First-principles data

GaAlN2 in P3m1, -2% biaxial strain in the (0001) plane | PET-OMat-S (machine-learned potential) | E(ε) − E(0) 12.67 meV/atom | avg. in-plane stress (+ = tension) -9.358 GPa
ZrTi3V2N6 in Pmm2, +0.8% biaxial strain in the (001) plane | PET-MAD-S 1.6 (machine-learned potential) | E(ε) − E(0) 1.844 meV/atom | avg. in-plane stress (+ = tension) 3.767 GPa
manganomanganic oxide in Fdd2, uniaxial strain ε = -1.6% along [001] | PET-OMat-S (machine-learned potential) (remark: doubtful) | E(ε) − E(0) 0.705 meV/atom | uniaxial stress (tension positive) -1.046 GPa
ordered Mg2Sn0.5Si0.5O4 in F-43m, biaxially strained by -0.8% in the (001) plane | DFT-PBEsol | E(ε) − E(0) 1.172 meV/atom | avg. in-plane stress (+ = tension) -2.071 GPa
wurtzite mercury(II) telluride in P63mc, biaxially strained by -1.2% in the (11-20) plane | BLYP | E(ε) − E(0) 1.471 meV/atom | avg. in-plane stress (+ = tension) -0.517 GPa
Ni7Co2Fe3 in P-4m2, biaxially strained by -2.4% in the (001) plane | SevenNet-0 (machine-learned potential) | E(ε) − E(0) 5.985 meV/atom | avg. in-plane stress (+ = tension) -3.618 GPa
iron(III) titanate in Cmc21, uniaxial strain ε = -3% along [100] | rigid-ion Morse (force field) | E(ε) − E(0) 7.724 meV/atom | uniaxial stress (tension positive) -7.514 GPa
ordered Ga0.75Al0.25P0.75Sb0.25 in P3m1, ε_biax = +3% in the (10-10) plane, all other strains zero | DFT-PBEsol | E(ε) − E(0) 19.63 meV/atom | avg. in-plane stress (+ = tension) 4.617 GPa
Pt2NCl in P-4m2, +1.6% biaxial strain in the (001) plane | DFT-PBEsol | E(ε) − E(0) 3.294 meV/atom | avg. in-plane stress (+ = tension) 2.237 GPa
Al8Mn4Sc in I4/mmm, uniaxial strain ε = +0.5% along [100] | MACE-MPA-0 (machine-learned potential) | E(ε) − E(0) 0.261 meV/atom | uniaxial stress (tension positive) 1.137 GPa
magnesium zirconium trioxide in Cm, biaxially strained by -3.6% in the (001) plane | CHGNet 0.3.0 (machine-learned potential) | E(ε) − E(0) 21.13 meV/atom | avg. in-plane stress (+ = tension) -7.827 GPa
AlPtMo6 in Pm-3, biaxially strained by +0.8% in the (110) plane | DFT-PBEsol | E(ε) − E(0) 2.589 meV/atom | avg. in-plane stress (+ = tension) 3.580 GPa
MoTiGeSi3 in C2, ε_biax = -2.25% in the (001) plane, all other strains zero | PET-MAD-S 1.6 (machine-learned potential) | E(ε) − E(0) 16.91 meV/atom | avg. in-plane stress (+ = tension) -9.146 GPa
YCo3 in R-3m, -0.8% biaxial strain in the (0001) plane | PET-OMat-S (machine-learned potential) | E(ε) − E(0) 1.081 meV/atom | avg. in-plane stress (+ = tension) -1.557 GPa
wurtzite Si0.5Ge0.5 in P63mc, uniaxial strain ε = -2% along [1-100] | GFN1-xTB (tight binding) | E(ε) − E(0) 3.220 meV/atom | uniaxial stress (tension positive) -2.218 GPa
Al2NiCo in Cmcm, biaxially strained by +2% in the (001) plane | MACE-MPA-0 (machine-learned potential) | E(ε) − E(0) 9.606 meV/atom | avg. in-plane stress (+ = tension) 6.177 GPa